DD-RSH-CAM run on cristobalite-like GeSe₂ [I4̄2d], Sb at the Se position finished: d_NN(Sb–Ge) at q = +1 = 2.69 Å, Sb displacement from the ideal lattice site, charge state +1 = 0.93 Å, d_NN(Sb–Ge) at q = 0 = 2.61 Å, Sb displacement from the ideal lattice site, charge state 0 = 0.46 Å, d_NN(Sb–Ge) at q = -1 = 2.54 Å, Sb displacement from the ideal lattice site, charge state -1 = 0.36 Å
HSE06 run on zinc blende Ge₀.₅Si₀.₅, Sb at the Si position finished: d_NN(Sb–Ge) at q = +1 = 2.58 Å, Sb displacement from the ideal lattice site, charge state +1 = 0.03 Å